Computed values

| compound | symmetry | case | functional | remark | result |
|---|---|---|---|---|---|
| Mo substituting for Si at the (131) twin boundary in C54 TiSi2 | - | 1.37 solute atoms per nm², with a the shortest axis and c the longest | LAK + Landauer transport | the same calculation in r2SCAN missed its lab check on pure metals' clean boundaries; may not be converged | RA_doped − RA_clean 0 fΩ m²; specific resistance (resistance × area) 1.91 fΩ m²; average probability of electron reflection 54.5 %; G/A (Landauer) 0.2859 ×10¹⁵ S/m² |
| amorphous In-Ga-Zn oxide (In:Ga:Zn = 2:1:3) | - | O atom (bonded to 1 In, 2 Ga and 1 Zn; 3.09 Å from the defect) at interstitial H (charge -1; as a hydroxyl; nearest metals Ga at 2.3 Å, In at 2.7 Å, Zn at 2.7 Å, In at 2.9 Å and In at 3.0 Å) | LAK on r2SCAN geometries | such values missed their lab check; a learned potential made the glass; the structure isn't a minimum in HSE06; it may ionize in a larger cell; metals trap two of the electrons, and in HSE06 such forms are almost never as stable as charge +1; the sign means little, as η is near 1 | ¹⁷O quadrupole coupling constant (C_Q) -2.36 MHz |
| WAl5 | P6322 | complex formed by an Al vacancy and an interstitial O atom, vacancy on the 2b Al site, in a hole beside the vacant site | RPBE | not checked against measurements | ΔEf relative to the most stable O site (Al-rich limit set by E_f = 0 for a native defect) 1.50 eV; ΔEf relative to the most stable O site (W-rich limit set by E_f = 0 for a native defect) 1.02 eV; E_f − E_f,min for O sites at mid-range chemical potentials 1.26 eV |
| bilayer of HfSSe (Se-Hf-S from the bottom) on HfSSe (S-Hf-Se from the bottom) in AbC BcA stacking | - | bottom-up stacking notation, uppercase anions | HSE06 on r2SCAN+rVV10 geometries | not checked against measurements | valence-band maximum (VBM) at Γ vs. vacuum above the slab -6.299 eV; proportion of the valence-band-edge state localised in layer 1 from the bottom 50 %; proportion of the valence-band-edge state localised in layer 2 from the bottom 50 %; conduction band minimum at M relative to the top vacuum level -4.868 eV; layer-projected weight of the conduction band minimum (CBM) on layer 1 from the bottom 50 %; layer-projected weight of the conduction band minimum (CBM) on layer 2 from the bottom 50 % |
| dinickel silicide | Pnma | Si-site Pt | optB86b-vdW on r2SCAN geometries | not checked against measurements | solution energy of Pt relative to bulk Pt and bulk Si 1.75 eV |
| Si3N4 (amorphous, 4.3 NH2 + 4.3 NH per nm²) | - | C atom (in a molecule with no bond to the surface; bonded to 2 H, O and C) of intact adsorbed EtOH, coverage = 0.86/nm2 | PBEsol ΔSCF on r2SCAN+rVV10 geometries | not checked against measurements; one small patch, and a learned potential made the glass; the surface is metastable, as it has a lower form | C 1s CLS relative to the free EtOH molecule, C bound to 2 H, O and C -1.57 eV |
| the aqueous conversion of [Au(C10H13N2O8)(OH)]⁻ (distorted square pyramidal, singlet, ligand bound by 2 amine N and 2 carboxyl O, protonated at carboxyl O) to [Au(C10H12N2O8)]⁻ (square planar, singlet, ligand bound by 2 amine N and 2 carboxyl O) | - | balanced by liquid water; ligand, in any protonation state: ethylenediaminetetraacetate | PBE0-D3(BJ)/SMD//B3LYP-D4 with no outer waters | not checked against measurements | ΔG°(25 °C) -7.6 kJ mol⁻¹ |
| germanium-I | - | complex formed by an interstitial F atom and a substitutional B dopant, at the measured lattice, charge 0, Cs symmetry, atom: the defect's F, with 1 B and 1 Ge as neighbours | DFT-r2SCAN | - | highest local vibrational mode (LVM) frequency with only this atom allowed to move 501 1/cm; Einstein-oscillator wavenumber ν̃_E for one atom vibrating along its second-stiffest axis in an otherwise rigid lattice 146 1/cm; Einstein wavenumber along the softest principal axis (all other atoms fixed) 117 1/cm |
| rutile titania | - | Ti-site Ru, charge 0, spin 1, about D2h symmetry, nucleus: O with 1 Ru at 1.95 Å and 2 Ti at 1.99 Å, 1.95 Å from the atom with the most spin, mean of 2 alike | DFT-HSE06 | - | ¹⁷O Fermi contact term -0.95 MHz; axial component of the ¹⁷O hyperfine tensor, (A∥ − A_iso)/2 4.42 MHz; eQV_zz/h at the ¹⁷O nucleus -3.61 MHz; asymmetry parameter η 0.57; local spin population from Voronoi analysis 0.106 electrons; s-projected spin magnetization within the atom's PAW sphere 0.001 electrons |
| amorphous Si2N2O terminated with 1.7 NH2, 3.4 OH and 3.4 NH groups per nm² | - | etch step (*NH)(*O)SiF2 + HF(g) + NH3(g) → (*NH)SiF3 + *OH + NH3(g) (HF breaking the Si-O back bond, with NH3 as the proton's relay; once the site has reacted with 1 HF), at the Si coordinated before reaction to two F (1.58, 1.60 Å), one O (1.62 Å) and one N (1.68 Å), the 1.62 Å bond breaking, 1.18 nm² cell | rev-vdW-DF2//r2SCAN+rVV10 | not checked against measurements; a better way to the gas may need less; its edge-sharing tetrahedra may be unusually reactive; one patch of a glass that a learned potential made; one site of one small amorphous model; the surface is metastable, as it has a lower form | E_des of the gaseous product 0.19 eV |
| polar orthorhombic (Pca21) ZrO2 with Ti on 12.5% of the cation sites | - | (111) film at 0% biaxial strain, one quasi-random Zr28Ti4O64 cell, uniform polarization reversal through the tetragonal structure | r2SCAN+rVV10 | - | volume per cation site (TS) 33.70 Å³; calculated E_gap (at the transition state) 3.4 eV |
| amorphous ternary oxide containing indium and zinc in a mole ratio of 1 to 3 | - | In atom (with a share of the trapped electrons; neighbours O at 2.14, 2.19 and 2.22 Å; nearest metal In at 2.86 Å; 1.79 Å from the defect) at an O vacancy (charge 0; the missing O was bonded to 3 In and 1 Zn; nearest metals In at 1.8 Å, In at 2.0 Å, Zn at 2.5 Å, In at 2.7 Å and In at 3.5 Å) | DFT-r2SCAN | not checked against measurements; a learned potential made the glass; it may ionize in a larger cell; with the core hole its sign may differ | In 1s XPS binding energy shift (initial-state approximation) referenced to the mean of all In sites in the defect-free film 0.27 eV; initial-state ΔBE(In 1s) vs. the same atom without the defect 0.29 eV |